Computed values

| formula | case | theory | remark | result |
|---|---|---|---|---|
| gaseous Zr(MeCp)(OMe) | name: methoxo(methylcyclopentadienyl)zirconium | B2GP-PLYP-D3(BJ)//ωB97X-D3(BJ) | not checked against measurements; a ground state's spin is unsure; spin-contaminated | adiabatic electron affinity Eea 0.22 eV; VDE (anion) 0.21 eV |
| gaseous Nb(NH2)4 | name: tetraamidoniobium | ωB97M-V//ωB97X-D3(BJ) | not checked against measurements; a ground state's spin is unsure; the ion is at best metastable | adiabatic electron affinity Eea -0.33 eV; VDE (anion) 0.75 eV |
| gaseous Pt(C2H4)(CO) | name: carbonyl(ethylene)platinum | ωB97M-V//ωB97X-D3(BJ) | not checked against measurements | adiabatic electron affinity Eea 0.68 eV |
| gaseous TiMe3 | name: trimethyltitanium | B2GP-PLYP-D3(BJ)//ωB97X-D3(BJ) | not checked against measurements; a ground state's spin is unsure | adiabatic electron affinity Eea 0.45 eV; VDE (anion) 0.74 eV |
| gaseous WOCl3(OH2) | name: aquatrichlorooxotungsten | ωB97M-V//ωB97X-D3(BJ) | not checked against measurements; a ground state's spin is unsure | adiabatic electron affinity Eea 1.98 eV |
| gaseous IrO(OH)2 | name: dihydroxooxoiridium | CCSD(T)//ωB97X-D3(BJ) | not checked against measurements; a ground state's spin is unsure | adiabatic electron affinity Eea 1.92 eV; VDE (anion) 2.97 eV |
| gaseous GeCl3(NHMe2) | name: trichloro(dimethylamine)germanium | ωB97M-V//ωB97X-D3(BJ) | not checked against measurements | adiabatic electron affinity (anion is a weakly bound complex of fragments) 3.36 eV |
| gaseous FeCpEt(CO) | name: carbonyl(cyclopentadienyl)(ethyl)iron | PBE0-D3(BJ)//ωB97X-D3(BJ) | not checked against measurements; the double hybrid and the other functionals disagree; a ground state's spin is unsure | EA_ad (rearranged anion structure) 1.05 eV |
| gaseous AlH2(OtBu) | name: (tert-butoxo)dihydridoaluminium | r2SCAN-D4//ωB97X-D3(BJ) | not checked against measurements; the ion is at best metastable | adiabatic electron affinity Eea 0.29 eV; VDE (anion) 1.06 eV |
| gaseous MoCp2(OMe)2 | name: bis(cyclopentadienyl)dimethoxomolybdenum | ωB97M-V//ωB97X-D3(BJ) | not checked against measurements; a ground state's spin is unsure | EA_ad (rearranged anion structure) 0.82 eV; anion vertical detachment energy (after anion rearrangement) 2.09 eV |
| gaseous MeSO3H | name: methanesulfonic acid | ωB97M-V//ωB97X-D3(BJ) | not checked against measurements | adiabatic electron affinity (anion is a weakly bound complex of fragments) 0.11 eV |
| gaseous WOF3(NHMe2) | name: (dimethylamine)trifluorooxotungsten | ωB97M-V//ωB97X-D3(BJ) | not checked against measurements; a ground state's spin is unsure | adiabatic electron affinity Eea 0.78 eV |
| gaseous ZrCpCl | name: chloro(cyclopentadienyl)zirconium | r2SCAN-D4//ωB97X-D3(BJ) | not checked against measurements; a ground state's spin is unsure | adiabatic electron affinity Eea 0.90 eV; VDE (anion) 0.94 eV |
| gaseous ZnCpEt | name: (cyclopentadienyl)(ethyl)zinc | B2GP-PLYP-D3(BJ)//ωB97X-D3(BJ) | not checked against measurements; the ion is at best metastable | EA_ad (rearranged anion structure) -0.15 eV; anion vertical detachment energy (after anion rearrangement) 0.83 eV |
| gaseous MoF2 | name: molybdenum difluoride | PBE0-D3(BJ)//ωB97X-D3(BJ) | not checked against measurements; a ground state's spin is unsure | adiabatic electron affinity Eea 1.39 eV; VDE (anion) 2.07 eV |
| gaseous iPr | name: isopropyl radical | PBE0-D3(BJ)//ωB97X-D3(BJ) | this method's mean absolute error is over its lab check's limit; more diffuse functions might bind the anion more; the ion is at best metastable | adiabatic electron affinity Eea -0.41 eV |
| gaseous Sn(dmamp)2 | name: bis(1-dimethylamino-2-methyl-2-propoxo)tin | B2GP-PLYP-D3(BJ)//ωB97X-D3(BJ) | not checked against measurements; the ion is at best metastable | EA_ad (rearranged anion structure) -0.30 eV; anion vertical detachment energy (after anion rearrangement) 1.00 eV |
| gaseous CuCp(CNMe) | name: (cyclopentadienyl)(methyl isocyanide)copper | ωB97M-V//ωB97X-D3(BJ) | not checked against measurements; the ion is at best metastable; a dipole-bound anion wouldn't show in this basis | adiabatic electron affinity Eea -0.06 eV |
| gaseous BrCN | name: cyanogen bromide | ωB97M-V//ωB97X-D3(BJ) | not checked against measurements | adiabatic electron affinity Eea 1.37 eV |
| gaseous C9H13 (SMILES C[CH]C1=CC=C(C)CC1) | - | ωB97M-V//ωB97X-D3(BJ) | not checked against measurements | adiabatic electron affinity Eea 0.63 eV |
| gaseous TaCl3(OEt) | name: trichloro(ethoxo)tantalum | ωB97M-V//ωB97X-D3(BJ) | not checked against measurements; spin-contaminated | adiabatic electron affinity Eea 1.62 eV; VDE (anion) 2.46 eV |
| gaseous SiH3CH2CH2 | - | ωB97M-V//ωB97X-D3(BJ) | not checked against measurements | adiabatic electron affinity (anion is a weakly bound complex of fragments) 0.60 eV |
| gaseous W(CO)5(PH3) | name: pentacarbonyl(phosphine)tungsten | B2GP-PLYP-D3(BJ)//ωB97X-D3(BJ) | not checked against measurements; the ion is at best metastable | adiabatic electron affinity Eea 0.54 eV; VDE (anion) 0.58 eV |
| gaseous InMe(AsH3) | name: (arsine)(methyl)indium | B2GP-PLYP-D3(BJ)//ωB97X-D3(BJ) | not checked against measurements; more diffuse functions might bind the anion more | adiabatic electron affinity Eea 0.10 eV; VDE (anion) 0.19 eV |